First-principles data

Calculations on the reaction ZrH2* + F* + SiH4(g) → ZrH3* + SiH3F(g) at a top Zr atom (originally bonded to 6 F) on a-ZrF4 (cell area 1.39 nm²) with rev-vdW-DF2//r²SCAN+rVV10 (remark: not checked against measurements; one site of one small amorphous model) yield a reaction energy ΔE for taking up the ligand of 0.71 eV. Calculations on the reaction Ge(hfac)2* + Hhfac(g) → Ge(hfac)3* + H* (on O) at a top Ge atom (originally bonded to 5 O) on uncovered (110) surface of GeO2 in the rutile structure (cell area 1.43 nm²) with rev-vdW-DF2//r²SCAN+rVV10 (remark: not checked against measurements; a state may be metastable; crowded by its periodic images; sensitive to the slab's thickness) yield a reaction energy ΔE for taking up the ligand of -0.80 eV. With HSE06-D3(BJ)//r²SCAN+rVV10, we obtain for the reaction Hf(acnac)2* + Cl* + Hacnac(g) → Hf(acnac)3* + HCl(g) (acnac = 4-iminopent-2-en-2-olate) at a top Hf atom (originally bonded to 4 O and 3 Cl) on m-HfO2(-111) chlorinated to 9.2 Cl per nm² (cell area 1.31 nm²) (remark: not checked against measurements; includes the strain of a crowded layer; may include a rearrangement of the surface) a reaction energy ΔE for taking up the ligand of 0.39 eV. Calculations on the reaction Hf(C2H5)3* + F* + C2H6(g) → Hf(C2H5)4* + HF(g) at a top Hf atom (originally bonded to 6 F) on amorphous HfOF2 (1.39 nm² cell) with ωB97M-V//r²SCAN+rVV10 (remark: not checked against measurements; one site of one small amorphous model) yield a reaction energy ΔE for taking up the ligand of 2.96 eV. With r²SCAN+rVV10, we obtain for the reaction Zr* + CH3CN(g) → Zr(CH3CN)* at a top Zr atom (originally bonded to 6 F; already out on the surface, 6.4 Å from its lattice site) on fluorinated monoclinic ZrO2(-111), with 18.0 F per nm² (in a rebuilt form of the surface, 1.33 nm² cell) (remark: not checked against measurements; includes a rearrangement of the surface; the surface has many rebuilt forms, and lower ones may exist; the surface is metastable, as it has a lower form) a reaction energy ΔE for taking up the ligand of -1.51 eV. With rev-vdW-DF2//r²SCAN+rVV10, we obtain for the reaction La(PF3)* + PF3(g) → La(PF3)2* at a top La atom (originally bonded to 8 Cl) on LaCl3(10-10) surface (cell area 1.96 nm²) (remark: not checked against measurements; a state may be metastable) a reaction energy ΔE for taking up the ligand of 0.72 eV. Calculations on the reaction NiBr* + Cl* + HBr(g) → NiBr2* + HCl(g) at the added Ni atom (originally bonded to 4 Cl) on NiCl2(10-14) plus one NiCl2 unit (cell area 1.44 nm²) with r²SCAN+rVV10 (remark: not checked against measurements) yield a reaction energy ΔE for taking up the ligand of -0.16 eV. Calculations on the reaction NiCl2* + NH3(g) → NiCl2(NH3)* at a top Ni atom (originally bonded to 5 O) on bare NiO(100) (1.38 nm² cell) with ωB97M-V//r²SCAN+rVV10 (remark: not checked against measurements) yield a reaction energy ΔE for taking up the ligand of -1.06 eV. With HSE06-D3(BJ)//r²SCAN+rVV10, we obtain for the reaction Fe(HCOO)* + HCOOH(g) → Fe(HCOO)2* + H* (on O) at a top Fe atom (originally bonded to 5 O) on clean (01-12) facet of α-Fe2O3 (cell area 1.35 nm²) (remark: not checked against measurements; a state may be metastable) a reaction energy ΔE for taking up the ligand of -1.59 eV. Calculations on the reaction La(tfac)2* + Htfac(g) → La(tfac)3* + H* (on O) (tfac = trifluoroacetylacetonate) at a top La atom (originally bonded to 6 O) on bare (0001) surface of hexagonal La2O3 (cell area 1.20 nm²) with r²SCAN+rVV10 (remark: not checked against measurements; crowded by its periodic images) yield a reaction energy ΔE for taking up the ligand of -2.15 eV. Calculations on the reaction Pd(CF3COO)* + Cl* + CF3COOH(g) → Pd(CF3COO)2* + HCl(g) at a top Pd atom (originally bonded to 4 Cl) on α-PdCl2(110) (1.55 nm² cell) with HSE06-D3(BJ)//r²SCAN+rVV10 (remark: not checked against measurements) yield a reaction energy ΔE for taking up the ligand of 0.67 eV. With HSE06-D3(BJ)//r²SCAN+rVV10, we obtain for the reaction Sn(OiPr)3* + iPrOH(g) → Sn(OiPr)4* + H* (on O) at a top Sn atom (originally bonded to 5 O) on uncovered (110) surface of SnO2 in the rutile structure (cell area 1.29 nm²) (remark: not checked against measurements; a state may be metastable; sensitive to the slab's thickness) a reaction energy ΔE for taking up the ligand of -0.86 eV. With r²SCAN+rVV10, we obtain for the reaction Sn(OCH3)3* + F* + Si(CH3)3(OCH3)(g) → Sn(OCH3)4* + SiF(CH3)3(g) at a top Sn atom (originally bonded to 6 F) on SnF4(001) surface (cell area 1.65 nm²) (remark: not checked against measurements; a state may be metastable) a reaction energy ΔE for taking up the ligand of 0.07 eV. Calculations on the reaction Ga(C2H5)2* + F* + C2H6(g) → Ga(C2H5)3* + HF(g) at a top Ga atom (originally bonded to 5 F) on fivefold site on the (01-12) surface of GaF3 (cell area 2.01 nm²) with r²SCAN+rVV10 (remark: not checked against measurements; a state may be metastable) yield a reaction energy ΔE for taking up the ligand of 1.97 eV. Calculations on the reaction Al(HCOO)* + F* + HCOOH(g) → Al(HCOO)2* + HF(g) at a top Al atom (originally bonded to 3 F and 3 O) on fluorinated α-phase Al2O3(0001) with 10.2 F per square nanometre (1.37 nm² supercell with the surface rebuilt) with ωB97M-V//r²SCAN+rVV10 (remark: not checked against measurements; the surface has many rebuilt forms, and lower ones may exist) yield a reaction energy ΔE for taking up the ligand of -0.34 eV. Calculations on the reaction Hf* + DME(g) → Hf(DME)* (DME = 1,2-dimethoxyethane) at a top Hf atom (originally bonded to 6 F) on HfF4(100) (1.52 nm² cell) with rev-vdW-DF2//r²SCAN+rVV10 (remark: not checked against measurements) yield a reaction energy ΔE for taking up the ligand of -1.56 eV. Calculations on the reaction Y* + F* + HCl(g) → YCl* + HF(g) at the added Y atom (originally bonded to 6 F) on YF3(010) plus one YF3 unit (cell area 1.66 nm²) with RPBE//r²SCAN+rVV10 (remark: not checked against measurements) yield a reaction energy ΔE for taking up the ligand of 0.15 eV. With RPBE//r²SCAN+rVV10, we obtain for the reaction Co* + Cl* + H2O(g) → Co(OH)* + HCl(g) at a top Co atom (originally bonded to 5 Cl) on CoCl2(10-14) surface (cell area 1.49 nm²) (remark: not checked against measurements) a reaction energy ΔE for taking up the ligand of 0.40 eV. With r²SCAN+rVV10, we obtain for the reaction Al(CO)* + CO(g) → Al(CO)2* at a top Al atom (originally bonded to 5 F) on (11-20) face of alpha-AlF3 (cell area 1.39 nm²) (remark: not checked against measurements; a state may be metastable) a reaction energy ΔE for taking up the ligand of 0.03 eV. With HSE06-D3(BJ)//r²SCAN+rVV10, we obtain for the reaction Pb* + F* + C2H6(g) → Pb(C2H5)* + HF(g) at a top Pb atom (originally bonded to 7 F) on (111) surface of β-PbF2 (cell area 1.35 nm²) (remark: not checked against measurements; may include a rearrangement of the surface) a reaction energy ΔE for taking up the ligand of 2.58 eV. With r²SCAN+rVV10, we obtain for the reaction Y(NMe2)2* + F* + HNMe2(g) → Y(NMe2)3* + HF(g) at a top Y atom (originally bonded to 3 O and 3 F) on fluorinated bixbyite Y2O3(111), with 3.1 F per nm² (1.94 nm² cell) (remark: not checked against measurements; a state may be metastable) a reaction energy ΔE for taking up the ligand of 2.33 eV. Calculations on the reaction Sc* + H(Me2amd)(g) → Sc(Me2amd)* + H* (on O) (Me2amd = N,N'-dimethylacetamidinate) at a top Sc atom (originally bonded to 5 O) on clean bixbyite Sc2O3(111) (cell area 1.67 nm²) with r²SCAN+rVV10 (remark: not checked against measurements; a state may be metastable) yield a reaction energy ΔE for taking up the ligand of -1.77 eV. Calculations on the reaction Mn* + SMe2(g) → Mn(SMe2)* at a top Mn atom (originally bonded to 5 Cl) on MnCl2(10-14) (1.58 nm² cell) with rev-vdW-DF2//r²SCAN+rVV10 (remark: not checked against measurements) yield a reaction energy ΔE for taking up the ligand of -0.90 eV. Calculations on the reaction Ti(CH3COO)2* + CH3COOH(g) → Ti(CH3COO)3* + H* (on O) at a top Ti atom (originally bonded to 5 O) on bare anatase TiO2(101) (1.55 nm² cell) with rev-vdW-DF2//r²SCAN+rVV10 (remark: not checked against measurements; a state may be metastable) yield a reaction energy ΔE for taking up the ligand of -0.89 eV.